{"formula": "WO2", "case": "two-dimensional structure", "xc": "MS2", "E_vac − E_CBM [eV]": 4.8}
{"formula": "rhombohedral MoS2", "case": "two-dimensional structure, layer count 1", "xc": "PBE+D2", "E_vac − E_CBM [eV]": 4.1, "experimental value": "MoS2 (P63/mmc): electron affinity = 4 eV"}
{"formula": "Janus SnSSe", "case": "two-dimensional structure, 3 monolayers", "xc": "HSE06@PBE", "remark": "doubtful", "E_vac − E_CBM [eV]": 5.6}
{"formula": "H2CuSO5", "sg": "P-1", "case": "sheet, 1 layer", "xc": "PBE+D3(BJ)", "E_vac − E_CBM [eV]": 6.3}
{"formula": "(0 1 0)-oriented Zn2SnO4 surface", "sg": "Pbam, orthorhombic", "case": "14.6 Å thick", "xc": "GGA-PBE", "E_vac − E_CBM [eV]": 5.0, "experimental value": "Zn2SnO4 (Fd-3m): electron affinity = 4.1 eV"}
{"formula": "(1 0 0)-oriented MgBi2O6 surface", "sg": "P42/mnm, tetragonal", "case": "7.3 Å thick", "xc": "GGA-PBEsol", "E_vac − E_CBM [eV]": 7.0}
{"formula": "3R-MoSSe", "sg": "R3m", "case": "sheet, 2 layers", "xc": "HSEsol", "remark": "doubtful", "E_vac − E_CBM [eV]": 4.8}
{"formula": "InSb3Se3Te3", "case": "two-dimensional structure", "xc": "HSE06@PBE", "remark": "doubtful", "E_vac − E_CBM [eV]": 4.6}
{"formula": "BiSc3SeTe5", "sg": "Cm, monoclinic", "case": "two-dimensional structure, layer count 1", "xc": "PBE+D3(BJ)", "remark": "doubtful", "E_vac − E_CBM [eV]": 4.2}
{"formula": "InTe", "sg": "R3m", "case": "sheet, 3 layers", "xc": "PBE+D3(BJ)", "remark": "doubtful", "E_vac − E_CBM [eV]": 4.2}
{"formula": "BN", "sg": "P-6m2, hexagonal", "case": "two-dimensional structure, layer count 1", "xc": "r²SCAN+rVV10", "E_vac − E_CBM [eV]": 0.9, "experimental value": "BN (cubic, F-43m): electron affinity = -0.3 eV"}
{"formula": "(11-20)-oriented In2Ga2As3Sb surface", "sg": "R3m, rhombohedral", "case": "4.2 Å thick", "xc": "GGA-PBEsol", "E_vac − E_CBM [eV]": 3.7}
{"formula": "(0 0 1)-oriented GeSi2 surface", "sg": "C2/m, monoclinic", "case": "hydrogen-terminated film, 4.5 Å thick", "xc": "GGA-PBE", "E_vac − E_CBM [eV]": 3.3}
{"formula": "(0 0 1)-oriented ScGaN2 surface", "sg": "Fd-3m, cubic", "case": "10.9 Å thick", "xc": "GGA-PBEsol", "E_vac − E_CBM [eV]": 3.0}
{"formula": "(11-20)-oriented WZ AlAs surface", "case": "8.1 Å thick", "xc": "GGA-PBE", "E_vac − E_CBM [eV]": 3.8, "experimental value": "AlAs (F-43m): electron affinity = 3.5 eV (approximate value)"}
{"formula": "Sb4SSeTe4", "sg": "Pm", "case": "sheet, 2 layers", "xc": "PBE+D3(BJ)", "remark": "doubtful", "E_vac − E_CBM [eV]": 5.1}